Calculated properties

crystal	space group	functional	remark	E − E(R-3) [meV/atom]
Sc2Se3	C2/m	r²SCAN+rVV10	doubtful: it includes the strain energy of another functional's geometry	-18.68
SnCaO3	Imma	r²SCAN	-	15.52
Sr2LaNbO6	I4/m	r²SCAN	-	26.56